Computed values

At the DFT (PBE) level, neutral antisite Cd on the Mg sublattice in Cd4Mg2S3Se3 [P-3m1, trigonal] (36 atoms per supercell) (remark: doubtful: the average over energy may be far from the value at the Fermi level itself, and can even change the other way) shows a D(E) averaged from about 0.4 eV below to about 0.4 eV above E_F of 0.085 states/eV per atom. According to optB88-vdW, Ti substituting for Nb in NbPt2Si3 [Pmc21] (1 in 4) has a D(E) averaged from about 0.4 eV below to about 0.4 eV above E_F of 0.354 states/eV per atom. According to DFT (PBEsol), Ge substituting for P (site 1 of 6) in ordered Ta0.5Nb0.5P [Cm, monoclinic] (16.7% Ge doping) (remark: doubtful) has a D(E) averaged from about 0.4 eV below to about 0.4 eV above E_F of 0.350 states/eV per atom. At the rev-vdW-DF2 level, Al substituting for Si (next to 4 Si) in ordered Si0.5Ge0.375Sn0.125 [P3m1, trigonal] (25% Al doping) shows a D(E) averaged from about 0.4 eV below to about 0.4 eV above E_F of 0.254 states/eV per atom. At the DFT-LDA level, Hf2Nb2CN3 [Pm] (under -0.75% of biaxial strain in the (001) plane ({0001} on the underlying hexagonal axes)) shows a D(E) averaged from about 0.4 eV below to about 0.4 eV above E_F of 0.307 states/eV per atom. At the DFT (PBEsol) level, neutral H in an interstitial position in Ti2CN [R-3m, rhombohedral] (28 atoms per supercell) shows a D(E) averaged from about 0.4 eV below to about 0.4 eV above E_F of 0.318 states/eV per atom. According to vdW-DF-cx, a neutral Al-on-Si antisite in AlNbCSi [R3m] (28-atom cell) has a D(E) averaged from about 0.4 eV below to about 0.4 eV above E_F of 0.287 states/eV per atom. According to DFT (PBEsol), Al substituting for Si (site 3 of 4) in TiPdNi2Si4 [Pm] (25% Al) has a D(E) averaged from about 0.4 eV below to about 0.4 eV above E_F of 0.605 states/eV per atom. At the DFT (r2SCAN) level, Al2Cu [Cmcm, orthorhombic] shows a D(E) averaged from about 0.4 eV below to about 0.4 eV above E_F of 0.329 states/eV per atom. According to DFT (PBEsol), A15 V3Ir [Pm-3n] has a D(E) averaged from about 0.4 eV below to about 0.4 eV above E_F of 0.813 states/eV per atom. At the DFT (PBEsol) level, C15b CaMgNi4 shows a D(E) averaged from about 0.4 eV below to about 0.4 eV above E_F of 0.903 states/eV per atom. According to DFT (PBEsol), Sn substituting for Al (next to 2 Ag and 10 Al) in AgAl5 [C2/m] (1 in 30) has a D(E) averaged from about 0.4 eV below to about 0.4 eV above E_F of 0.367 states/eV per atom. According to DFT-LDA, a neutral Si-on-Co antisite (6-fold site) in Zr4Co7Si6 [Im-3m] (34-atom cell) has a D(E) averaged from about 0.4 eV below to about 0.4 eV above E_F of 0.653 states/eV per atom. At the rev-vdW-DF2 level, HfSeTe [P3m1] shows a D(E) averaged from about 0.4 eV below to about 0.4 eV above E_F of 0.232 states/eV per atom. According to AM05, a neutral Zr vacancy in D019 ZrNi3 [P63/mmc] (24-atom cell) has a D(E) averaged from about 0.4 eV below to about 0.4 eV above E_F of 1.161 states/eV per atom. At the DFT-LDA level, the neutral Co self-interstitial in tau-Ti3Co20B6 (29 atoms per supercell) shows a D(E) averaged from about 0.4 eV below to about 0.4 eV above E_F of 1.134 states/eV per atom, a spin polarization near E_F of -44.44 %, a total magnetic moment per cell of 15.71 Bohr magnetons and a largest local magnetic moment (spin contribution) of 1.465 Bohr magnetons. According to rev-vdW-DF2, TaNbS3Se [P3m1] (remark: doubtful) has a D(E) averaged from about 0.4 eV below to about 0.4 eV above E_F of 0.667 states/eV per atom. At the optB86b-vdW level, Ta2Nb4CN2 [C2, monoclinic] shows a D(E) averaged from about 0.4 eV below to about 0.4 eV above E_F of 0.355 states/eV per atom. According to GFN1-xTB (tight binding), CSi5 [P3m1, trigonal] has a D(E) averaged from about 0.4 eV below to about 0.4 eV above E_F of 0.086 states/eV per atom. According to DFT (r2SCAN), neutral antisite Pb on the Ge sublattice (site 2 of 2) in Ge2PbC3 [P3m1, trigonal] (24 atoms per supercell) has a D(E) averaged from about 0.4 eV below to about 0.4 eV above E_F of 0.124 states/eV per atom. At the DFT (r2SCAN) level, O substituting for N in V3GeN [Cmcm, orthorhombic] (1/6 substitution) shows a D(E) averaged from about 0.4 eV below to about 0.4 eV above E_F of 0.708 states/eV per atom. At the rSCAN level, neutral antisite Ta on the Ti sublattice in ordered TiTa0.5Nb0.5Al6 [Pmmm, orthorhombic] (32 atoms per supercell) shows a D(E) averaged from about 0.4 eV below to about 0.4 eV above E_F of 0.261 states/eV per atom. At the optB88-vdW level, ordered Hf0.5Ti0.5Si2 [Amm2, orthorhombic] shows a D(E) averaged from about 0.4 eV below to about 0.4 eV above E_F of 0.271 states/eV per atom. According to DFT (r2SCAN), a neutral Ti vacancy defect in ordered Hf0.5Ti0.5Se2 [P-3m1, trigonal] (24 atoms per supercell) has a D(E) averaged from about 0.4 eV below to about 0.4 eV above E_F of 0.366 states/eV per atom.